Calculated properties

AgIBr6 (Fm-3m) / DFT-PBEsol / D(E) averaged from about 0.2 eV below to about 0.2 eV above EF 0.325 states/eV per atom / modulus of rigidity (Hill average) 8.73 GPa / isotropic Young's modulus in the Voigt–Reuss–Hill (VRH) scheme 23.86 GPa / second-order elastic constant C11 64.99 GPa / second-order elastic constant C12 12.07 GPa / second-order elastic constant C44 3.21 GPa
ZrSnO4 (Cmmm) / AK13 / calculated energy band gap 3.15 eV